First-principles data

* gas-phase proton-transfer reaction TiH3Cl + H2 → TiH4 + HCl: PW6B95-D3(BJ)//ωB97X-D3(BJ) (remark: the same calculation in ωB97M-V missed its lab check on transition metals' reaction enthalpies) reaction enthalpy at 298 K 206.1 kJ/mol
* gas-phase oxidative addition NbHCp2 + HI → NbH2Cp2I: PW6B95-D3(BJ)//ωB97X-D3(BJ) (remark: the same calculation in ωB97M-V missed its lab check on transition metals' reaction enthalpies) reaction enthalpy at 298 K -191.4 kJ/mol
* gas-phase abstraction Ru(η4-C4H6)(η6-C6H5Et) + Br → Ru(cyclo[C(CH2CH2)CHCHCHCHCH])(CH2CHCHCH2) + HBr, PhEt: ethylbenzene: ωB97M-V//ωB97X-D3(BJ) (remark: this method missed its lab check on transition metals' reaction enthalpies) reaction enthalpy at 298 K 63.9 kJ/mol, Gibbs energy of reaction at 100 °C and 1 bar 53.0 kJ/mol, Gibbs energy of reaction at 200 °C and 1 bar 49.5 kJ/mol, Gibbs energy of reaction at 300 °C and 1 bar 45.7 kJ/mol, Gibbs energy of reaction at 400 °C and 1 bar 41.9 kJ/mol
* the gas-phase protolysis Ga(CH3)2(NH2) + NH3 → Ga(CH3)(NH2)2 + CH4: CCSD(T)//ωB97X-D3(BJ) reaction enthalpy at 298 K -51.4 kJ/mol
* gas-phase proton-transfer reaction BI2CH3 + HI → BI3 + CH4: CCSD(T)//ωB97X-D3(BJ) reaction enthalpy at 298 K -43.3 kJ/mol
* the gas-phase protolysis TiCl4 + PH3 → Ti(PH2)Cl3 + HCl: CCSD(T)//ωB97X-D3(BJ) (remark: the same calculation in ωB97M-V missed its lab check on transition metals' reaction enthalpies) reaction enthalpy at 298 K 115.5 kJ/mol
* gas-phase proton-transfer reaction BBr2OCH3 + CH3OH → BBr(OCH3)2 + HBr: ωB97M-V//ωB97X-D3(BJ) reaction enthalpy at 298 K -68.2 kJ/mol, Gibbs energy of reaction at 100 °C and 1 bar -59.6 kJ/mol, Gibbs energy of reaction at 200 °C and 1 bar -57.2 kJ/mol, Gibbs energy of reaction at 300 °C and 1 bar -54.9 kJ/mol, Gibbs energy of reaction at 400 °C and 1 bar -52.6 kJ/mol
* gas-phase protolysis TiCpCl3 + CH3OH → Ti(CH3O)Cl3 + CpH: PBE0-D3(BJ)//ωB97X-D3(BJ) (remark: the same calculation in ωB97M-V missed its lab check on transition metals' reaction enthalpies) reaction enthalpy at 298 K 14.8 kJ/mol
* gas-phase protolysis TaH3Cp2 + CH3SH → TaH2(CH3S)Cp2 + H2: PW6B95-D3(BJ)//ωB97X-D3(BJ) (remark: the same calculation in ωB97M-V missed its lab check on transition metals' reaction enthalpies) reaction enthalpy at 298 K -53.8 kJ/mol
* the gas-phase protolysis TiBr4 + CH3C(O)OH → Ti(CH3C(O)O)Br3 + HBr: PBE0-D3(BJ)//ωB97X-D3(BJ) (remark: the same calculation in ωB97M-V missed its lab check on transition metals' reaction enthalpies) reaction enthalpy at 298 K 13.2 kJ/mol
* abstraction reaction TaF5 + GeH3 → TaF4 + GeH3F in the gas phase: r2SCAN-D4//ωB97X-D3(BJ) (remark: the same calculation in ωB97M-V missed its lab check on transition metals' reaction enthalpies; strong spin-orbit coupling is left out) reaction enthalpy at 298 K 64.0 kJ/mol
* gas-phase metathesis of MoF5 with SiH3N(CH3)2 to form Mo(N(CH3)2)F4 and SiH3F: r2SCAN-D4//ωB97X-D3(BJ) (remark: not checked against measurements) reaction enthalpy at 298 K -128.3 kJ/mol